Simulation summary

formula; space group; system; functional; remark; result
perovskite CaTiO3 with 1 Sc for Ti and 1 Ta for Ti in 8 formula units; -; lowest arrangement found, stress-free, space group P1, pseudocubic axes a ≤ b ≤ c, single domain at 0 K and fixed strain; LDA; "the same calculation in r2SCAN+rVV10 missed its lab check; the cell is polar, so this may be a frozen ferroelectric's response; r2SCAN+rVV10 overestimates undoped CaTiO3's permittivity"; "smallest principal value of the zero-frequency dielectric tensor 127; second-largest eigenvalue of the total (electronic + ionic) dielectric tensor 157; maximum principal static relative permittivity 199"
Ir6/W(110); -; no chemical reaction with the support; GGA-PBEsol; the same calculation in r2SCAN+rVV10 missed its lab check; energy of the heaped or upright form less the flat-lying form 3.35 eV
m-ZrO2(-111) fluorinated to 18.0 F per nm²; -; reaction Zr(OCH3)2* + 2 F* → Zr vacancy + ZrF2(OCH3)2(g) at a top Zr atom (originally bonded to already come out onto the surface, 6.4 Å from its site, and has 6 F), restructured surface, 1.33 nm² supercell; r²SCAN+rVV10; "not checked against measurements; includes a rearrangement of the surface; the surface has many rebuilt forms, and lower ones may exist; the surface is metastable, as it has a lower form"; E_des of the etch product 3.37 eV
Si(100)-(2×1), with one OH and one H on each dimer, and every OH on the same side of the row; -; "F atom (bonded to Si of the surface; one of 2 alike) of reacted SF6 (split into F4S (with no bond to the surface) and 2 × F (on Si)), coverage 0.85 per nm²"; r²SCAN+rVV10; other products may be lower; "r(F_ads–Si_surf) 1.61 Å; height above the topmost non-hydrogen atom of the adsorbate-free surface 0.1 Å"
gaseous tBu-amd; -; name: the neutral radical of the N,N'-di-tert-butylacetamidinato ligand; binary-encounter-Bethe (BEB) theory on Hartree-Fock orbitals with an ωB97M-V threshold; not checked against measurements; "kiz (Maxwellian, Te = 2 eV) 4e-16 m³/s; kiz (Maxwellian, Te = 3 eV) 3.8e-15 m³/s; kiz (Maxwellian, Te = 5 eV) 2.9e-14 m³/s; kiz (Maxwellian, Te = 10 eV) 1.7e-13 m³/s"
aqueous conversion of [Mn(C4H4O6)(H2O)3] (octahedral, sextet, ligand bound by 1 alcohol OH and 2 carboxyl O, protonated at alcohol O and coordinated alcohol O) to [Mn(C4H4O6)(H2O)4] (octahedral, sextet, ligand bound by 2 carboxyl O, protonated at alcohol O ×2); -; "balanced by liquid water; ligand, in any protonation state: L-tartrate"; LC-ωPBE-D3(BJ)/SMD//B3LYP-D4 with no outer waters; not checked against measurements; standard-state Gibbs free energy change (25 °C) 13.8 kJ/mol
clean Co(0001); -; ordered monolayer of the amine C6H7N (R-NH2 → RNH2*, R = phenyl), 3.81 molecules/nm², 2 per cell; rev-vdW-DF2; -; "avg. no. of bonds to substrate 1 per molecule; average distance from the adsorbate's N to the surface Co atoms it is bonded to 2.14 Å"
α-cristobalite SiO2(101) with 4.9 Si-CH3 per nm²; -; band of the symmetric C-H stretch of CH3 bonded to Si (8 modes per cell), 1.6 nm² supercell; r²SCAN+rVV10; -; "mean bond distance of the stretching bonds 1.093 Å; longitudinal Cartesian force constant between the bonded atoms 30.3 eV/Å²"
4H-SiC; P63mc; vacancy of Si next to interstitial F, 4H polytype, charge -1, spin 1, on the hexagonal site of Si, about Cs symmetry, nucleus: Si with 4 C at 1.81 to 1.90 Å, 1.81 Å from the atom with the most spin, mean of 2 alike; HSE; the isotropic part lacks core polarization; "²⁹Si A-tensor principal component of least magnitude 13.1 MHz; ²⁹Si principal hyperfine coupling constant (intermediate in magnitude) 13.5 MHz; ²⁹Si HF tensor principal value Aii (largest in magnitude) 14.0 MHz"
P42/nmc-phase Hf0.5Zr0.5O2 whose cation sites are 6.25% Ba and whose O sites are 3.12% vacant, the vacancies compensating the dopant; -; on a (111) polar-phase template at -2% epitaxial strain, in its own energetically favored orientation, one Hf15Zr15Ba2O62 quasirandom configuration; HSE06 on r²SCAN+rVV10 geometries; "not checked against measurements; the tetragonal cell is distorted, and is tetragonal only on average"; theoretical electronic band gap (counting any defect levels) 5.4 eV
bare, unpassivated (001) surface of the C54 polymorph of TiSi2; -; "surface Ti atom (bonded to 8 Si, and to S of the adsorbate; level with the adsorbate-free surface's top heavy atom) beside intact adsorbed H2S, adsorbate coverage of 0.64 per nm²"; r²SCAN+rVV10; "the thin slab distorts; the surface is metastable, as it has a lower form; at best metastable, as a reacted form is lower"; "d_min(Ti–Si) 2.55 Å; Ti-Si bond length (max) 2.89 Å; Ti–S bond length to the adsorbate 2.61 Å"
a-InGaZnO4 cooled at a rate of 3 × 10¹² K/s; -; "Zn atom (neighbours O at 1.93, 1.94 and 1.97 Å; H at 1.69 Å; nearest metal Zn at 2.79 Å; 1.69 Å from the defect) at an O vacancy holding one H (charge +1; as H on metal; the missing O was bonded to 1 In, 1 Ga and 1 Zn; nearest metals In at 1.7 Å, Ga at 2.1 Å, Zn at 2.2 Å, Zn at 2.8 Å and Ga at 3.0 Å)"; r²SCAN; "not checked against measurements; a learned potential made the glass; without the cell's charged background, about 0.2 eV higher per unit of positive charge; with the core hole its sign may differ"; "Zn 1s binding energy shift in the initial-state approximation, relative to the Zn mean in the pristine film 0.57 eV; defect-induced initial-state shift in the Zn 1s binding energy of the same atom 0.29 eV"
gaseous Al(O2CH); -; name: (formato)aluminium; binary-encounter-Bethe (BEB) theory on Hartree-Fock orbitals with an ωB97M-V threshold; not checked against measurements; "total electron-impact ionization cross section Q_ion(10 eV) 0.396 Å²; total electron-impact ionization cross section Q_ion(12 eV) 0.955 Å²; total electron-impact ionization cross section Q_ion(15 eV) 1.73 Å²; total electron-impact ionization cross section Q_ion(20 eV) 3.10 Å²; total electron-impact ionization cross section Q_ion(30 eV) 5.20 Å²; total electron-impact ionization cross section Q_ion(50 eV) 6.90 Å²"
interstitial H in amorphous In-Ga-Zn-O with an In:Ga:Zn atomic ratio of 4:1:1; -; 174-atom cell, configuration 4; r²SCAN; "a learned potential made the glass; not checked against measurements; the RPA puts such levels lower in energy"; conduction band minimum minus the (+1/-1) transition level from the lowest formation energy over sites in each charge state (only the hydride included for -1) -1.30 eV
gas-phase ion-pair formation e⁻ + MoCl4(PMe3) → MoCl4⁻ + PMe3⁺ + e⁻; -; -; PBE0-D3(BJ)//ωB97X-D3(BJ); not checked against measurements; thermochemical reaction threshold ΔE(0 K) 6.41 eV
monoclinic HfO2, space group P21/c; -; epitaxially strained to the (111) plane of the polar phase at -2% biaxial strain, in its own lowest-energy orientation; r²SCAN+rVV10; "not checked against measurements; the monoclinic phase is strongly distorted"; "one third of the trace of the static dielectric tensor at fixed strain 19.9; strain-clamped static permittivity along the film normal, long axis at ~55° and twofold axis at ~55° to the normal, normal within its acute angle 19.1; mean optical dielectric constant 4.56; minimum principal static dielectric constant (clamped, constant strain) 14.4; intermediate principal component of the static permittivity tensor (clamped) 19.5; highest principal component of the static clamped-strain permittivity 25.6"
β-silicon nitride; P6_3/m; Mn_Si; r²SCAN; -; "distance between Mn and its nearest neighbor N in the -2 charge state 1.97 Å; manganese displacement from the lattice site in the -2 charge state 0.08 Å"
Σ3 [1-10] asymmetric tilt grain boundary joining (44-5) and (-2-27) grain faces in CsCl-type RuAl; -; -; PBEsol + Landauer transport; the same calculation in r2SCAN missed its lab check on pure metals' clean boundaries; "specific resistance 1.49 fΩ m²; average reflection probability R for electrons incident from the (44-5) grain 67.7 %; average reflection probability R for electrons incident from the (-2-27) grain 66.1 %; area-normalized Landauer conductance 0.4490 ×10¹⁵ S/m²"
Pca2₁ Hf0.5Zr0.5O2 with 6.25% Er on cation sites, compensated by vacancies on 1.56% of O sites; -; 0 GPa, Hf15Zr15Er2O63 quasirandom supercell, single configuration, single domain, 1-axis on the long axis, 3-axis on the polarization vector as defined from cubic fluorite; GGA-PBEsol; not checked against measurements; "piezoelectric coefficient d33 -2.2 pm/V; piezoelectric coefficient d31 -1.6 pm/V; piezoelectric coefficient d32 -2.6 pm/V; piezoelectric coefficient d15 -2.4 pm/V; piezoelectric coefficient d24 8.6 pm/V; clamped-film piezoelectric coefficient d33,f along c -3.59 pm/V"
SiHF on the Si-terminated (10-12) surface of NbSi2; -; -; r²SCAN+rVV10//rev-vdW-DF2; "the same calculation in rev-vdW-DF2 missed its lab check; the surface itself rearranges"; reaction energy to form it from the gases HF, SiH4 and H2 -2.01 eV
non-crystalline In–Ga–Zn oxide with [In]:[Ga]:[Zn] = 10:1:1; -; O atom (bonded to 4 In at 2.09 to 2.22 Å), melt-quench model no. 2, without defects; r²SCAN; "such values missed their lab check; a learned potential made the glass"; "C_Q(¹⁷O) 1.73 MHz; EFG asymmetry parameter η 0.88"
isolated neutral Sb–Sb atom pair; -; lowest state found, head-on (180° c.m. scattering), c.m. energies; scalar-relativistic Hartree-Fock; not checked against measurements; "r_min at 1 eV 2.213 Å; r_min at 3 eV 2.062 Å; r_min at 10 eV 1.828 Å; r_min at 30 eV 1.568 Å; r_min at 100 eV 1.263 Å; r_min at 300 eV 1.008 Å"
aluminum nitride; P6_3mc; substitutional In on the Al site at a mixed-type threading dislocation with b = a + c, b = 1/3⟨11-23⟩, line direction [0001], slip plane (1-100), lowest-energy core found, one defect every 10.0 Å along the line; r²SCAN; "this method missed its lab check in Si; may not be converged with the cell's size"; segregation energy to the dislocation for charge state 0, sign chosen so that positive means attraction 1.53 eV
single Co adatom on Si0.5Ge0.5(100)-(2×1), with one H on each dimer atom; -; not restricted to non-reactive adsorption; GGA-PBEsol; "the same calculation in r2SCAN+rVV10 missed its lab check; an atom lies within the surface; it reacts with the surface, and a lower structure may well be missing"; energy required to remove the adatom from the surface to vacuum as a free atom 4.41 eV